DFT results

* Pt3In5Al (space group P3m1), -1.5% uniaxial strain along [0001], other dimensions held: DFT-PBEsol mean distance to the closest neighbouring atom 2.678 Å, minimum first-shell distance around Al 2.604 Å, longest Al–neighbour distance in the first coordination sphere 2.683 Å
* ordered Sc0.6In0.4N (space group I4/mmm): DFT-PBEsol (remark: doubtful: it includes the strain energy of another functional's geometry) ΔHf -1.17 eV atom⁻¹
* InTe, sheet, on the lattice of InSe: DFT-PBE valence band maximum below the vacuum level 4.98 eV
* rutile-type CaBr2 (space group P42/mnm), +2% uniaxial strain along [110]: HSE06@PBE computed bandgap energy 5.79 eV